compound & symmetry & system & method & average volume per atom [Å3/atom] \\
\hline
hexagonal ScAuZn & P63/mmc & - & PET-MAD-S 1.6 (machine-learned potential) & 17.8 \\
orthorhombic Ag2InSb & Pmma & - & DFT-LDA & 22.1 \\
cubic perovskite KNiF3 & - & +3% biaxial strain in the (001) plane & SevenNet-l3i5 (machine-learned potential) & 14.1 \\
monoclinic Li3CoAs2O8 & P21/c & - & PBE+U & 11.1 \\